| Formula | Space group | Case | Theory | Result |
|---|---|---|---|---|
| S3SeSnV | Cm, No. 8 | 2D slab, 1 layer thick | PBE+D3(BJ) | workfunction 5.59 eV |
| AsTa (110) | I4_1md, No. 109 | 7.3 Å thick | MACE-MPA-0+D3(BJ) (machine-learned potential) | specific surface energy 2.41 J/m2 |
| NbOSe | P6_3mc, No. 186 | - | PBE+D3(BJ) | softest optical mode frequency at q = 0 (negative if unstable) -505.1 cm⁻¹ |
| Sn | - | (110) thin film, ~10 Å thick, outermost Sn replaced by In | PBEsol | mean density of states in a window of roughly ±0.2 eV centred on EF 0.544 states/eV per atom |